Simulation summary

Within r2SCAN meta-GGA, monoclinic BaAgNiAl5 (C2/m, monoclinic) is found to have a density of electronic states g(E) within roughly 0.4 eV on either side of the Fermi level of 0.300 states/eV per atom.

Within rSCAN, cubic NbSi (F-43m, cubic) is found to have a density of electronic states g(E) within roughly 0.4 eV on either side of the Fermi level of 0.901 states/eV per atom.

Within HSE06 hybrid DFT, tetragonal Mg2GdAg (I4/mmm, tetragonal) is found to have a density of electronic states g(E) within roughly 0.4 eV on either side of the Fermi level of 0.408 states/eV per atom, a G_Hill of 20.14 GPa, a Hill Young's modulus EH of 52.84 GPa, a maximum site-projected spin moment of 7.415 μB, a Voigt-Reuss-Hill Poisson ratio ν_VRH of 0.312 and a polycrystalline longitudinal elastic wave velocity vl of 3.562 km/s.

tetragonal Mg2GdAu (I4/mmm, tetragonal) was studied in PBEsol+SOC, where its density of electronic states g(E) within roughly 0.4 eV on either side of the Fermi level equals 1.202 states/eV per atom, its maximum site-projected spin moment equals 6.827 μB and its maximum absolute site-resolved orbital moment m_orb equals 0.124 μB.

monoclinic TiMo3Se6Te2 (Cm, monoclinic) was studied in r2SCAN+D3(BJ), where its density of electronic states g(E) within roughly 0.4 eV on either side of the Fermi level equals 0.280 states/eV per atom.

tetragonal Fe2Ni9As (P4/mmm, tetragonal) (pressure: 7.5 GPa) was studied in DFT-LDA, where its density of electronic states g(E) within roughly 0.4 eV on either side of the Fermi level equals 0.926 states/eV per atom, its spin polarisation of the electronic states near the Fermi level equals -43.52 % and its maximum site-projected spin moment equals 2.670 μB.

tetragonal Ta2Co5NiAl4 (I4/mmm, tetragonal) was studied in OFR2, where its density of electronic states g(E) within roughly 0.4 eV on either side of the Fermi level equals 0.578 states/eV per atom.

Within GGA-PBEsol, orthorhombic Mn3Al2B2 (Cmmm, orthorhombic) (in the ferromagnetic phase) is found to have a density of electronic states g(E) within roughly 0.4 eV on either side of the Fermi level of 0.671 states/eV per atom, a spin polarisation of the electronic states near the Fermi level of -27.16 % and a maximum site-projected spin moment of 1.670 μB.

Within BEEF-vdW, tetragonal Ag3AuIn8 (P422, tetragonal) is found to have a density of electronic states g(E) within roughly 0.4 eV on either side of the Fermi level of 0.366 states/eV per atom.

CaRuCuSi2 (C2) was studied in GGA-PBEsol, where its density of electronic states g(E) within roughly 0.4 eV on either side of the Fermi level equals 0.469 states/eV per atom and its relative energy E_rel (reference: I-4m2 ordering) equals -32.84 meV per atom.

Within PBEsol+SOC, trigonal Ba3Fe2PbO9 (P-3m1, trigonal) (remark: not the ground state) is found to have a density of electronic states g(E) within roughly 0.4 eV on either side of the Fermi level of 0.257 states/eV per atom, a maximum site-projected spin moment of 3.094 μB and a maximum absolute site-resolved orbital moment m_orb of 0.016 μB.

Within GGA-PBEsol, orthorhombic Ir2PtMn (Pmmm, orthorhombic) (in the Co2PtMn lattice) is found to have a density of electronic states g(E) within roughly 0.4 eV on either side of the Fermi level of 0.898 states/eV per atom.

monoclinic Ru2Co3Ni (Pm, monoclinic) (pressure: 4.5 GPa) was studied in r2SCAN meta-GGA, where its density of electronic states g(E) within roughly 0.4 eV on either side of the Fermi level equals 1.016 states/eV per atom, its spin polarisation of the electronic states near the Fermi level equals -26.41 % and its maximum site-projected spin moment equals 1.918 μB.

monoclinic Pt3TiTeSe7 (Cm, monoclinic) (under biaxial strain of -0.8% in the (001) plane) was studied in rev-vdW-DF2, where its density of electronic states g(E) within roughly 0.4 eV on either side of the Fermi level equals 0.314 states/eV per atom, its energy difference ΔE with respect to the unstrained lattice equals 0.746 meV per atom and its direction-averaged in-plane stress σip (positive for tension) equals -0.617 GPa.

Within DFT-LDA, triclinic PtPdSe3S (P1, triclinic) is found to have a density of electronic states g(E) within roughly 0.4 eV on either side of the Fermi level of 0.221 states/eV per atom.

monoclinic TaMo3S5Te3 (Pm, monoclinic) was studied in HSE06+D3(BJ), where its density of electronic states g(E) within roughly 0.4 eV on either side of the Fermi level equals 0.260 states/eV per atom.

Within HSE06 hybrid DFT, tetragonal CuPTe3 (P4_2/mnm, tetragonal) (under biaxial strain of -1.5% in the (001) plane) is found to have a density of electronic states g(E) within roughly 0.4 eV on either side of the Fermi level of 0.308 states/eV per atom.

Within WC, WHf3S4Se4 (Cm) (Cm order with 33% unlike pairs) is found to have a density of electronic states g(E) within roughly 0.4 eV on either side of the Fermi level of 0.238 states/eV per atom.

Within DFT-LDA, trigonal Sn2Ta2S5Se3 (P3m1, trigonal) (pressure: 3 GPa) is found to have a density of electronic states g(E) within roughly 0.4 eV on either side of the Fermi level of 0.322 states/eV per atom.

Within DFT-LDA, URh2Si2 (Fmmm) is found to have a density of electronic states g(E) within roughly 0.4 eV on either side of the Fermi level of 1.569 states/eV per atom and a maximum site-projected spin moment of 1.545 μB. In the lab, URh2Si2 (ThCr2Si2 type, I4/mmm) shows an ordered moment of 2 μB (for U).

La2Zn17 (R-3m) was studied in r2SCAN meta-GGA, where its density of electronic states g(E) within roughly 0.4 eV on either side of the Fermi level equals 0.245 states/eV per atom.

Within GGA-PBEsol, HfZr2CrN4 (C2) (on the lattice of HfZr2TiN4) is found to have a density of electronic states g(E) within roughly 0.4 eV on either side of the Fermi level of 0.398 states/eV per atom, a spin polarisation of the electronic states near the Fermi level of 12.73 % and a maximum site-projected spin moment of 2.320 μB.

Within r2SCAN meta-GGA, monoclinic Mn4P3 (C2/m, monoclinic) (pressure: 6 GPa) is found to have a density of electronic states g(E) within roughly 0.4 eV on either side of the Fermi level of 0.472 states/eV per atom, a spin polarisation of the electronic states near the Fermi level of -19.26 % and a maximum site-projected spin moment of 3.082 μB.

Ta3Nb4C2N5 (R3m) (at 4 GPa) was studied in r2SCAN meta-GGA, where its density of electronic states g(E) within roughly 0.4 eV on either side of the Fermi level equals 0.362 states/eV per atom.

Within GGA-PBEsol, trigonal Cs2MoI3Br3 (P-3m1, trigonal) ((0001) in-plane biaxial strain of +2%, no out-of-plane cell relaxation) is found to have a density of electronic states g(E) within roughly 0.4 eV on either side of the Fermi level of 0.427 states/eV per atom, a spin polarisation of the electronic states near the Fermi level of 91.65 %, a maximum site-projected spin moment of 1.635 μB, an energy difference ΔE with respect to the unstrained lattice of 2.865 meV per atom and a direction-averaged in-plane stress σip (positive for tension) of 0.596 GPa.

Within r2SCAN+SOC, Ta2Ir5RuGe4 (I4/mmm) (+2.4% biaxial strain in the (001) plane, other dimensions held) is found to have a density of electronic states g(E) within roughly 0.4 eV on either side of the Fermi level of 0.524 states/eV per atom.

Within r2SCAN meta-GGA, tetragonal Ni6AgAuZn4 (I4/mmm, tetragonal) is found to have a density of electronic states g(E) within roughly 0.4 eV on either side of the Fermi level of 0.510 states/eV per atom.

tetragonal BaVNiAs2 (I-4m2, tetragonal) (FM configuration) was studied in DFT-LDA, where its density of electronic states g(E) within roughly 0.4 eV on either side of the Fermi level equals 0.625 states/eV per atom, its spin polarisation of the electronic states near the Fermi level equals 28.42 % and its maximum site-projected spin moment equals 0.921 μB.

Within BEEF-vdW, triclinic V2MoSe6 (P-1, triclinic) is found to have a density of electronic states g(E) within roughly 0.4 eV on either side of the Fermi level of 0.516 states/eV per atom.

Within GGA-PBEsol, tetragonal Ba5Hf4Te13 (I4/mmm, tetragonal) is found to have a density of electronic states g(E) within roughly 0.4 eV on either side of the Fermi level of 0.192 states/eV per atom.

PuPd2Si2 (I4/mmm) was studied in DFT-LDA, where its density of electronic states g(E) within roughly 0.4 eV on either side of the Fermi level equals 1.681 states/eV per atom and its maximum site-projected spin moment equals 4.775 μB.

Within GGA-PBEsol, tetragonal Ir2ZnAl (P4_2/mmc, tetragonal) (remark: doubtful) is found to have a density of electronic states g(E) within roughly 0.4 eV on either side of the Fermi level of 0.289 states/eV per atom.